Crystal, Symmetry, System, Functional, Result
ordered Hg0.75Zn0.25S, P-43m, (110) slab, r²SCAN+rVV10, surface energy per unit area 0.43 J/m²
CdAgK, Imma, -, anisotropic Eliashberg theory in r²SCAN, anisotropic Migdal–Eliashberg critical temperature T_c calculated with r²SCAN 0.0 K
Ga2ZrMg, P4/mmm, (311) slab, r²SCAN, surface energy per unit area 1.32 J/m²
Ta3C2O, C2/m, -, r²SCAN, magnetic moment 0.00 μB/atom